DFT results

Pm-3n Cr3Si(110) on Pnma YF3(010); r2SCAN+rVV10 with HSE06 band edges (remark: this method failed a lab check: a barrier's change between two metals on one substrate); electron barrier: 2.82 eV; hole barrier: 7.50 eV
monolayer MoSSe (Se side down) on NbSe2; r2SCAN+rVV10 with HSE06 band edges (remark: this method failed a lab check: a barrier's change between two contacts, against spectra); electron barrier: 1.734 eV; hole barrier: 0.213 eV